DFT results

MgCdZn2S4 (Pm)
functional: HSE06@PBE
calculated minimum direct band gap: 2.933 eV